| Compound | Case | Theory | Remark | ε_⊥(0) relative to c at fixed strain | Static relative permittivity ε_r along c at constant strain |
|---|---|---|---|---|---|
| yttrium-doped wurtzite AlN (33.3% of cation sites) | (0001) film at +2% biaxial strain, one quasi-random Al32Y16N48 cell | GGA-PBEsol | not checked against measurements | 11.28 | 15.79 |
| (Mg, Ta)-codoped w-AlN with Mg on 25% and Ta on 12.5% of cation sites | stress-free, one quasi-random Al30Mg12Ta6N48 cell | HSE | - | 8.80 | 11.16 |
| (Mg, Ta)-codoped w-AlN with Mg on 25% and Ta on 12.5% of cation sites | (0001) film at +1% biaxial strain, one quasi-random Al30Mg12Ta6N48 cell | r2SCAN+rVV10 | not checked against measurements | 9.01 | 11.67 |
| wurtzite-type AlN containing Si at 6.25% of cation sites and charge-balancing cation vacancies at 2.08% of cation sites | (0001) film at +1% biaxial strain, one quasi-random Al44Si3N48 cell | LDA | not checked against measurements | 8.41 | 9.98 |
| wurtzite Al0.67Sc0.33N with O on 6.25% of the anion sites and compensating vacancies on 2.08% of the cation sites | stress-free, one quasi-random Al31Sc16N45O3 cell | LDA | - | 9.59 | 13.41 |
| boron-doped wurtzite AlN (4.17% of cation sites) | (0001) film at -3% biaxial strain, one quasi-random Al46B2N48 cell | r²SCAN | not checked against measurements | 7.51 | 8.93 |
| indium-doped wurtzite AlN (41.7% of cation sites) | stress-free, one quasi-random Al28In20N48 cell | LDA | - | 9.77 | 11.10 |
| wurtzite GaN with Sc on 50% of the cation sites, with the dopants confined to every second basal plane | stress-free, Ga24Sc24N48 cell | HSE | not checked against measurements | 11.23 | 12.80 |